Calculated properties

According to PBEsol on rescaled r2SCAN geometries, B hopping between interstitial positions in Mo₂C (Pbcn) (remark: not checked against measurements) has a migration barrier for diffusion along [001] (without zero-point energy) of 2.26 eV and a migration barrier for diffusion along [001] (with zero-point energy from r2SCAN) of 2.23 eV.

According to DFT-r2SCAN, an O atom (bonded to 2 In and 2 Ga; 3.37 Å from the defect) at an O vacancy (charge 0; the missing O was bonded to 2 In and 1 Ga; nearest metals Ga at 1.5 Å, In at 1.9 Å, In at 2.4 Å, In at 3.2 Å and Ga at 3.3 Å) in amorphous In-Ga oxide (In:Ga = 2:1) (remark: not checked against measurements; a learned potential made the glass; with the core hole its sign may differ) has an initial-state O 1s binding-energy shift (relative to its element's mean in the defect-free film) of 0.12 eV and an initial-state O 1s binding-energy shift (relative to the same atom without the defect) of 0.06 eV.

According to ωB97M-V//ωB97X-D3(BJ), the gas-phase dissociation of the SeH(NiPr₂)⁺ cation to SeH plus a rearranged NiPr₂⁺ (remark: not checked against measurements; the ion is at best metastable) has a dissociation energy at 0 K of -0.76 eV.

At the DFT-r2SCAN level, P42/nmc tetragonal HfO₂, La on 12.5% of cation sites, compensating O vacancies on 3.12% of O sites (Hf₂₈La₄O₆₂ SQS supercell, one configuration, matched to the polar phase's (001) plane at -2% biaxial strain, own lowest-energy orientation) (remark: the same calculation in r2SCAN+rVV10 missed its lab check; the polar phase is strongly distorted; the tetragonal cell is distorted, and is tetragonal only on average) shows an energy relative to the polar Pca21 film of -18.6 meV per formula unit.

According to DFT-r2SCAN, the Ta-Ge pair (TaZr–GeZr) in monoclinic ZrO₂ (defect charge of +1) has a Bader charge of O (one atom 1.0 Å from the defect's centre) of -1.28 e, a Bader charge of O (one atom 1.7 Å from the defect's centre) of -1.25 e, a Bader charge of O (one atom 2.4 Å from the defect's centre) of -1.32 e, a Bader charge of O (one atom 2.5 Å from the defect's centre) of -1.25 e, a Bader charge of O (one atom 2.6 Å from the defect's centre) of -1.33 e and a Bader charge of O (one atom 2.9 Å from the defect's centre) of -1.34 e.

At the DFT-r2SCAN level, C on O's site next to a vacancy of O in alpha-Al2O3 (R-3c) (net spin 1 μB at charge -1 and 0 μB at charge -2, in a metastable form at charge -2) (remark: such values missed their lab check) shows a relaxation energy (charge -1, from the geometry of charge -2) of 1.19 eV, a Huang Rhys factor (charge -1, from the geometry of charge -2) of 21, an effective phonon energy (charge -1, along the -1/-2 configuration coordinate) of 45 meV, a relaxation energy (charge -2, from the geometry of charge -1) of 1.38 eV, a Huang Rhys factor (charge -2, from the geometry of charge -1) of 25 and an effective phonon energy (charge -2, along the -1/-2 configuration coordinate) of 46 meV.

According to rev-vdW-DF2 with spin-orbit coupling, a bilayer of GaSe-type GaInS2 (S-Ga-In-S from the bottom) on SnSe2 in AbC AccA stacking (stacking listed bottom to top, anions in uppercase, layers strained to a common in-plane lattice constant) (remark: not checked against measurements) has a valence band maximum relative to the vacuum above (at Γ) of -6.188 eV, a share of the valence band maximum on layer 1 from the bottom of 100 %, a share of the valence band maximum on layer 2 from the bottom of 0.00 %, a conduction band minimum relative to the vacuum above (at M) of -5.617 eV, a share of the conduction band minimum on layer 1 from the bottom of 96 % and a share of the conduction band minimum on layer 2 from the bottom of 4 %.

According to DFT-r2SCAN, the N-F pair (NS–FS) in 2H-MoS₂ (2H polytype, at the measured lattice, charge 0, C3v symmetry, local vibrational mode: the 3rd highest of 3, mostly of atoms other than the defect's N and F, in a phonon gap) has a share of the mode's kinetic energy (on a Mo 1.97 Å from the defect's N, the highest in share of 3 such) of 0.20, a share of the mode's kinetic energy (on a Mo 1.97 Å from the defect's N, the 2nd highest in share of 3 such) of 0.19, a share of the mode's kinetic energy (on a Mo 1.97 Å from the defect's N, the 3rd highest in share of 3 such) of 0.18, a share of the mode's kinetic energy (on the defect's N) of 0.05 and a share of the mode's kinetic energy (on the defect's F) of 0.02.

At the binary-encounter-Bethe (BEB) theory on G0W0 levels//ωB97X-D3(BJ) level, gaseous As(NH2)2 (name: diamidoarsenic) (remark: not checked against measurements) shows an electron-impact ionization rate coefficient (Maxwellian electrons, kT = 2 eV) of 7.2e-16 m³/s, an electron-impact ionization rate coefficient (Maxwellian electrons, kT = 3 eV) of 3.9e-15 m³/s, an electron-impact ionization rate coefficient (Maxwellian electrons, kT = 5 eV) of 1.9e-14 m³/s and an electron-impact ionization rate coefficient (Maxwellian electrons, kT = 10 eV) of 8.2e-14 m³/s.

At the r2SCAN-D4//ωB97X-D3(BJ) level, the gas-phase dissociative electron attachment e⁻ + Zr(vinyl)(NMe2)3 → Zr(vinyl)(NMe2)2⁻ + NMe2 (remark: not checked against measurements) shows a thermochemical threshold energy at 0 K of 3.40 eV.

At the DFT-r2SCAN level, an In atom (neighbours O at 2.07, 2.22, 2.27, 2.27 and 2.37 Å; H at 1.73 Å; nearest metal Zn at 2.90 Å; 1.73 Å from the defect) at an O vacancy with one H 3.4 Å away (charge -1; as H on metal; the missing O was bonded to 3 In and 1 Zn; the metals nearest to the vacant site are In at 1.7 Å, Zn at 2.0 Å, Zn at 2.2 Å, Zn at 2.7 Å and Zn at 3.0 Å) in a-InZnO (In:Zn = 1:3) (remark: such values missed their lab check, which had only other elements; a learned potential made the glass; it may ionize in a larger cell; metals trap two of the electrons, and in HSE06 such forms are almost never as stable as charge +1) shows a quadrupole coupling C_Q of ¹¹⁵In of -421 MHz and a field-gradient asymmetry η of 0.07.

According to a mean-field microkinetic model on optB88-vdW//rev-vdW-DF2 (worse than guessing on published processes), thermal ALD of Ru on Ru(10-11) from Ru(acac)2(CO)2, then NH3 (doses: 10 Pa for 2 s then 100 Pa for 10 s, with 5 s purges, acac: acetylacetonate) (remark: this model missed its lab check; the precursor already loosens a ligand as it lands; the model has no sink for the precursor's carbon, so any that stays limits growth; self-limited growth) has a net Ru growth per cycle (400 °C) of 1.9 atoms/nm².

At the DFT-r2SCAN level, an O atom (bonded to 3 In and 1 Zn; to 3 In and 2 Zn without the defect; 2.22 Å from the defect) at an O vacancy holding one H (charge -1; as H on metal; the missing O was bonded to 2 In, 1 Ga and 1 Zn; nearest metals Ga at 1.9 Å, Zn at 2.1 Å, In at 2.2 Å, In at 2.4 Å and In at 3.6 Å) in amorphous mixed oxide of indium, gallium and zinc in the atomic proportions 3:2:1 (remark: such values missed their lab check; a learned potential made the glass; it may ionize in a larger cell; metals trap two of the electrons, and in HSE06 such forms are almost never as stable as charge +1) shows a quadrupole coupling C_Q of ¹⁷O of -3.30 MHz and a field-gradient asymmetry η of 0.43.

According to HSE06 on r2SCAN geometries, ZnTe (F-43m) at 6.25% Na occupancy of the Zn site (1.1×10²¹ Na atoms per cm³) (periodic dopant array, charge state q = 0, cell fixed to the undoped r2SCAN+rVV10 lattice, no SOC) (remark: not checked against measurements) has a Fermi level below the valence band edge (undoped host with as many holes in rigid bands) of 0.255 eV and a density of states at the Fermi level (undoped host with as many holes in rigid bands) of 6.8e+21 per eV per cm³.

At the G0W0@ωB97X-D3(BJ)//ωB97X-D3(BJ) level, gaseous MoCl4(OMe) (name: tetrachloro(methoxo)molybdenum) (remark: not checked against measurements) shows a binding energy of occupied level 7 (counted from the highest, with levels of like energy grouped) of 11.9 eV, a binding energy of occupied level 8 (counted from the highest, with levels of like energy grouped) of 12.6 eV, a binding energy of occupied level 9 (counted from the highest, with levels of like energy grouped) of 12.8 eV, a binding energy of occupied level 10 (counted from the highest, with levels of like energy grouped) of 12.9 eV, a binding energy of occupied level 11 (counted from the highest, with levels of like energy grouped) of 13.4 eV and a binding energy of occupied level 12 (counted from the highest, with levels of like energy grouped) of 14.0 eV.

At the LC-ωPBE-D3(BJ)/SMD//B3LYP-D4 with no outer waters and a literature proton hydration energy level, the aqueous equilibrium [In(C3H4N2)2(H2O)4]³⁺ ⇌ [In(C3H4N2)2(OH)(H2O)3]²⁺ + H⁺ (ligand, in any protonation state: imidazole) (remark: the same calculation in ωB97M-V/SMD missed its lab check; the method's mean absolute error on like measurements is 4.1 log units) shows a pKa at 25 °C of 1.7.